First-principles data

formula & space group & system & functional & remark & result \\
\hline
ZrSiO₄ & #141 & H at an interstitial site (Hᵢ), charge 0, spin 1/2, about C1 symmetry, nucleus: O with 1 Si at 1.61 Å and 2 Zr at 2.21 to 2.22 Å, 2.22 Å from the atom with the most spin & r2SCAN on HSE06 geometries & this charge is never the stable one & net spin on the atom (in its Voronoi cell) 0.029 electrons \\
an extra Mg atom in amorphous Ga2O3 & - & charge +2, mean over cells & PBEsol on r2SCAN geometries & not checked against measurements; a learned potential made the glass; a lower path may be missing & barrier to migrate 10 Å from its lowest site 2.69 eV \\
amorphous SiO2 with 4.1 F per nm² & - & P atom (bonded to 3 O and C) of intact adsorbed BuPO3H2, coverage 0.69 per nm² & r2SCAN+rVV10 & one small patch, and a learned potential made the glass; the surface is metastable, as it has a lower form & shortest bond length P-O 1.52 Å; longest bond length P-O 1.56 Å; bond length P-C 1.78 Å; height above the adsorbate-free surface's top heavy atom -1.5 Å \\
TaSi₂ & #180 & Os at the Si position (Os_Si) & r2SCAN & not checked against measurements & solution energy (against bulk Os and bulk Si) 1.99 eV \\
initially clean Ir(100) after adsorption of 20.4 O atoms per nm² & - & removal of one surface atom as IrO2(g), 1.18 nm² cell & rev-vdW-DF2//r2SCAN+rVV10 & not checked against measurements; a rebuilt layer, which a real surface needn't reach; an upper bound; its electronic state is in doubt; r2SCAN+rVV10's magnetism here may be an artefact; this coverage is unstable against its neighbours, or a lower structure was missed & removal energy (at the easiest site found, with any ligands taken from the surface) 4.89 eV \\
unmodified copper (100) & - & ordered monolayer of the carboxylic acid C13H10O2 (R-COOH → RCOO* + ½ H2, R = biphenyl-4-yl) & BEEF-vdW on rev-vdW-DF2 geometries & this kind of calculation missed its lab check & packing density with the lowest energy per molecule (out of 3.94, 4.51 and 5.26) 3.94 molecules/nm² \\
hydroxylated monoclinic HfO₂(001) surface (7.6 bridging OH/nm²) & - & surface Hf atom (bonded to 6 O, and to Cl of the adsorbate; 1.2 Å below the adsorbate-free surface's top heavy atom) beside the adsorbed product of the step O-H* + Si2Cl6 → O-Si(SiCl3)Cl2* + HCl (SiCl3 = trichlorosilyl), coverage 0.95 per nm² & PBEsol ΔSCF on r2SCAN+rVV10 geometries & its lab check passed, but had no case like this; its calibration, in a metal, may not carry over; the product may have lower forms; less sure for a transition metal in a compound & core-level Hf 4f7/2 binding energy (from the vacuum level of the adsorbate-free surface, calibrated to one measured line) 21.35 eV \\
diamond cubic Si & #227 & substitutional Zn complexed with F at an interstitial site (Zn_Si–Fᵢ), net spin 1 μB at charge 0 and 0 μB at charge -1 & DD-r2SCAN & such barriers missed their lab check, and real ones can be far lower & Marcus capture barrier (electron capture at charge 0) 0.49 eV; Marcus capture barrier (hole capture at charge -1) 0.11 eV \\
amorphous InGaZnO_x (In/Ga/Zn molar ratio 1/3/2) & - & O atom (bonded to 1 Ga and 2 Zn; 3.47 Å from the defect) at interstitial H (charge -1; as a hydroxyl; nearest metals Zn at 2.4 Å, Ga at 2.4 Å, In at 2.7 Å, Zn at 2.8 Å and Zn at 2.8 Å) & r2SCAN & not checked against measurements; a learned potential made the glass; metals trap two of the electrons, and in HSE06 such forms are almost never as stable as charge +1; without the cell's charged background, about 0.2 eV higher per unit of positive charge; with the core hole its sign may differ & initial-state O 1s binding-energy shift (relative to its element's mean in the defect-free film) 0.39 eV; initial-state O 1s binding-energy shift (relative to the same atom without the defect) 0.10 eV \\
zinc-blende ZnS & #216 & N at the S position complexed with a S vacancy (N_S–V_S), in the lowest form on its migration path & r2SCAN & not checked against measurements & relaxation volume (charge +1, Fermi level at the valence band top) -1.7 Å³; relaxation volume (charge +1, Fermi level at the conduction band bottom) 7.6 Å³ \\
In-Zn-O in the amorphous phase (In:Zn at. ratio 1:5) & - & O atom (bonded to 1 In and 3 Zn; 3.91 Å from the defect) at interstitial H (charge -1; as H on metal; nearest metals Zn at 1.7 Å, Zn at 1.7 Å, Zn at 2.1 Å, Zn at 2.6 Å and In at 3.1 Å) & LAK on r2SCAN geometries & such values missed their lab check; a learned potential made the glass; usually not the lowest form at this charge; the sign means little, as η is near 1 & quadrupole coupling C_Q of ¹⁷O -2.02 MHz \\
In-Ga-O in the amorphous phase (In:Ga at. ratio 1:5) & - & O atom (bonded to 1 In and 2 Ga at 1.79 to 2.02 Å), defect-free, quenched sample 3 & r2SCAN with semicore states & such values missed their lab check; a learned potential made the glass & quadrupole coupling C_Q of ¹⁷O 5.82 MHz \\
bare Ru(0001) & - & band of the umbrella of CH3 bonded to Ga (2 modes per cell) at the reacting site after the step GaMe3 → GaMe2* + Me*, 1.0 nm² cell & r2SCAN+rVV10 & not checked against measurements; the product may have lower forms & infrared intensity (per cell, field normal to the surface) 0.3 km/mol \\
In-Zn-O in the amorphous phase (In:Zn at. ratio 2:1) & - & O atom (bonded to 2 In and 1 Zn; 3.23 Å from the defect) at interstitial H (charge -1; as H on metal; nearest metals In at 1.8 Å, Zn at 2.2 Å, Zn at 2.5 Å, In at 2.7 Å and In at 3.0 Å) & r2SCAN & not checked against measurements; a learned potential made the glass; usually not the lowest form at this charge; includes a lasting rearrangement of the glass; without the cell's charged background, about 0.2 eV higher per unit of positive charge; with the core hole its sign may differ & initial-state O 1s binding-energy shift (relative to its element's mean in the defect-free film) -0.30 eV; initial-state O 1s binding-energy shift (relative to the same atom without the defect) -0.06 eV \\
a single Os adatom on bare tetragonal W2N(001), of the β-Mo2N type & - & - & transition-state theory on r2SCAN+rVV10 with rev-vdW-DF2's prefactor & this method missed its lab check on barriers; the adatom is metastable, as it's lower once it enters or rearranges the surface; the slab's magnetism may be an artefact; the surface is metastable, as it has a lower form & rate per path of hopping in the easiest direction (25 °C) 7.8e-13 s⁻¹; rate per path of hopping in the easiest direction (100 °C) 5.6e-08 s⁻¹; rate per path of hopping in the easiest direction (250 °C) 0.019 s⁻¹; rate per path of hopping in the easiest direction (400 °C) 23 s⁻¹ \\
4H-SiC & P63mc & As on Si's site next to a vacancy of Si, on the hexagonal site of Si and the quasi-cubic site of Si, net spin 2 μB at charge +1 and 3 μB at charge 0, in a metastable form at charge +1 & r2SCAN & the same atoms are lower as another defect; may be a broken-symmetry spin state; the spin is unsure; this method missed its lab check & transition level above valence band (+1/0) 0.38 eV; transition level below conduction band (+1/0) 2.23 eV \\